DFT results

* Ta5NbSn2 (P-4m2): DFT-r2SCAN D_calc 13.81 g/cm3, signed distance to the hull of all other phases (positive above) 4 meV/atom, cohesive energy per atom 6.70 eV/atom, density of states at the Fermi level 1.16 per eV per atom
* CoRhP (F-43m): DFT-r2SCAN D_calc 8.47 g/cm3, signed distance to the hull of all other phases (positive above) 54 meV/atom, cohesive energy per atom 5.11 eV/atom, density of states at the Fermi level 0.39 per eV per atom
* Li₃MgPt₄Te₄ (lithium magnesium platinum telluride) (P4̄3m): r2SCAN+rVV10 D_calc 9.32 g/cm3, signed distance to the hull of all other phases (positive above) 95 meV/atom, cohesive energy per atom 4.11 eV/atom, density of states at the Fermi level 0.36 per eV per atom
* MgSnTe2 (P63mc): r2SCAN+rVV10 D_calc 5.64 g/cm3, signed distance to the hull of all other phases (positive above) 55 meV/atom, cohesive energy per atom 3.17 eV/atom
* TiTeSe (P3m1): r2SCAN+rVV10 D_calc 5.68 g/cm3, signed distance to the hull of all other phases (positive above) -8 meV/atom, cohesive energy per atom 4.45 eV/atom, density of states at the Fermi level 0.34 per eV per atom; vs experimental value: TiTeSe (CdI2 type, P-3m1): density = 5.79 g/cm³ (X-ray diffraction)
* Ti₂Al₂C (titanium aluminum carbide) (P3̄m1): r2SCAN+D4 D_calc 3.81 g/cm3, density of states at the Fermi level 0.395 per eV per atom
* NbO₂ (niobium oxide) (Cmmm): r2SCAN+rVV10 D_calc 5.89 g/cm3, cohesive energy per atom 6.92 eV/atom, density of states at the Fermi level 0.436 per eV per atom; vs experimental value: NbO2 (I41/a): density = 5.9 g/cm³ (X-ray); NbO2 (tetragonal, I41/a): cohesive energy = 6.9272 eV per atom (0 K)
* Ba-Pt-Cu compound Ba₈Pt₃Cu (R3̄m): optB86b-vdW D_calc 5.56 g/cm3, signed distance to the hull of all other phases (positive above) 21 meV/atom, density of states at the Fermi level 0.73 per eV per atom
* L10 IrTa: DFT-r2SCAN D_calc 19.58 g/cm3, signed distance to the hull of all other phases (positive above) 1 meV/atom, cohesive energy per atom 8.19 eV/atom, density of states at the Fermi level 0.68 per eV per atom
* Cs₂N₄O₃ (P2₁): r2SCAN+rVV10 D_calc 3.66 g/cm3, signed distance to the hull of all other phases (positive above) 42 meV/atom, cohesive energy per atom 4.00 eV/atom
* BeB₂O₄ (R3̄): DFT-r2SCAN D_calc 3.16 g/cm3, signed distance to the hull of all other phases (positive above) -25 meV/atom, cohesive energy per atom 6.64 eV/atom
* Cu2CdSiTeSe3 (Cm): DFT-r2SCAN D_calc 5.53 g/cm3, signed distance to the hull of all other phases (positive above) 21 meV/atom, cohesive energy per atom 3.32 eV/atom
* Ti-W-Re compound TiW₆Re₃ (R3̄m): DFT-r2SCAN D_calc 18.32 g/cm3, signed distance to the hull of all other phases (positive above) 37 meV/atom, cohesive energy per atom 7.64 eV/atom, density of states at the Fermi level 0.43 per eV per atom
* Li4Bi3 (I4/mmm): vdW-DF3-opt2 D_calc 6.50 g/cm3, signed distance to the hull of all other phases (positive above) 39 meV/atom, density of states at the Fermi level 0.21 per eV per atom
* Ba3Zn7O10 (Pmmm): DFT-r2SCAN D_calc 6.63 g/cm3, signed distance to the hull of all other phases (positive above) 84 meV/atom, cohesive energy per atom 4.17 eV/atom
* Na-Sn-Bi compound Na₃SnBi₂ (C2/m): r2SCAN+rVV10 D_calc 6.07 g/cm3, cohesive energy per atom 2.33 eV/atom, density of states at the Fermi level 0.217 per eV per atom